crystal, space group, case, method, remark, result
Cs2La2SSe3, P3m1, -, HSE06, -, volume 35.3 Å³ per atom
Mg3Y3PtCuAl, P-6, -, PBEsol, -, formation energy -0.49 eV per atom
CsRbCd2SbAs, P4mm, -, r²SCAN, -, energy relative to the Imm2 order 5.268 meV/atom
YGa3, I4/mmm, -, MACE-MPA-0 (machine-learned potential), doubtful: the cell is unstable against strain in DFT, elastic constant C11 98.61 GPa; elastic constant C12 33.75 GPa; elastic constant C13 45.24 GPa; elastic constant C33 121.5 GPa; elastic constant C44 44.05 GPa
VMnIrNi, Pmmm, lattice fixed to that of VMnIrRh, LDA, doubtful, magnetic moment 0.38 μB per atom
V4NO, I41md, -, HSE06, -, density of states within about 0.4 eV of the Fermi level 0.483 states/eV per atom
AuInGeSe2S2, C2, -, HSE06, -, shortest distance from Ge to its first shell of neighbours 2.237 Å; longest distance from Ge to its first shell of neighbours 2.369 Å
MAX-phase V2GaC, -, "uniaxial [1-100] strain of +1%, laterally clamped", PET-MAD-S 1.6 (machine-learned potential), -, "energy relative to the unstrained cell 1.030 meV/atom; uniaxial stress, positive in tension 2.802 GPa"
Sr2Nb2O7, Cmc21, -1.5% biaxial strain in the (001) plane, PBEsol, -, "energy relative to the unstrained cell 4.099 meV/atom; mean in-plane stress, positive in tension -2.868 GPa"
LiTiHf2O6, I4/m, -, v2-sregTM, -, density of states within about 0.2 eV of the Fermi level 0.370 states/eV per atom
W2TaSe4Te2, P3m1, lattice fixed to that of W2VSe4Te2, r²SCAN+rVV10, -, mean distance to the nearest neighbour 2.622 Å; mean distance from the Ta site to its 6 nearest neighbours 2.773 Å
BaCrV2O8, P-3m1, -, AM05, -, magnetic moment 0.17 μB per atom
Hf2ZrVN4, Pmmm, on the lattice of Hf2ZrTiN4, PET-OMat-S (machine-learned potential), -, shear modulus (Hill average) 121.3 GPa; Young's modulus (Hill average) 310.1 GPa; Poisson's ratio (Hill average) 0.279; longitudinal speed of sound in a polycrystal 6.229 km/s; transverse speed of sound in a polycrystal 3.451 km/s; elastic Debye temperature 509.8 K
Pb5Sn2Se7, Immm, Immm atomic arrangement with 48% mixed pairs, r²SCAN, -, density 7.500 g/cm³; mean distance to the nearest neighbour 3.047 Å; lattice constant a 4.337 Å; lattice constant b 6.138 Å; lattice constant c 30.38 Å
FePt3, I4/mmm, "+1.5% biaxial strain in the (001) plane, other dimensions held", r²SCAN+rVV10, -, computed band gap 0.00 eV
Zn2Hg2SeTe3, P3m1, -, AK13, -, computed smallest direct gap 0.450 eV
WMo2SiN2, P4mm, -, LAK, -, density of states within about 0.2 eV of the Fermi level 0.382 states/eV per atom
Cr2AuSe4, Fd-3m, tetrahedral magnetic structure, LDA, -, magnetic moment 0.00 μB per atom
Ti3W3C4, P3m1, -, HSE06, -, computed band gap 0.00 eV
PdCuPTe2, Cmc21, -, MACE-MPA-0 (machine-learned potential), without LO-TO splitting, highest zone-center phonon 278 cm⁻¹
Ti3N2O, C2/m, -, PBEsol, -, formation energy -2.18 eV per atom
Ta4Pd, I4/m, external pressure of 2.5 GPa, r²SCAN+SOC, -, density of states within about 0.2 eV of the Fermi level 0.840 states/eV per atom
InMoIr2, P4/mmm, -, TM, -, formation energy -0.24 eV per atom
Sr3HfSnO7, I4mm, -, r²SCAN, -, density 6.432 g/cm³; mean distance to the nearest neighbour 2.173 Å; lattice constant a 4.088 Å; lattice constant c 20.77 Å; mean distance from the Sn site to its 6 nearest neighbours 2.044 Å
MnAl2Ga, P63/mmc, parallel spins, LDA, -, computed band gap 0.00 eV
VS, Fm-3m, -, r²SCAN, not the ground state, magnetic moment 1.50 μB per atom
Zr7C3N4, R-3m, uniaxial strain ε = -1% along [11-20], PET-MAD-S 1.6 (machine-learned potential), -, volume 12.5 Å³ per atom
GeSnO4, C2, -, r²SCAN, -, computed smallest direct gap 3.174 eV
ZrMo3Se2Te6, P3m1, -, BEEF-vdW, -, density of states within about 0.4 eV of the Fermi level 0.324 states/eV per atom
Cs2CaMn2Te4, C2/m, -, optB88-vdW, -, largest spin moment on one atom 4.213 μB
RhN2, Pnnm, -, PET-OMat-S (machine-learned potential), -, volume 9.3 Å³ per atom
Ba2HgAs2, Cmc21, -1.6% biaxial strain parallel to (001), HSE06, -, computed band gap 0.64 eV